{"formula": "adsorbate-free β-Si3N4(0001)", "case": "surface N atom (bonded to 2 Si, and to In of the adsorbate; 0.2 Å below the adsorbate-free surface's top heavy atom) beside intact adsorbed InMe3, coverage 0.67 per nm²", "xc": "HSE06 ΔSCF on r2SCAN+rVV10 geometries", "remark": "its lab check passed, but had no case like this; the surface is metastable, as it has a lower form; partly dissociated, with a bond stretched by over 18%; at best metastable, as a reacted form is lower", "core-level N 1s binding energy (from the vacuum level of the adsorbate-free surface, calibrated to one measured line) [eV]": 402.87, "core-level N 1s binding-energy shift (relative to the substrate's own line) [eV]": 0.22}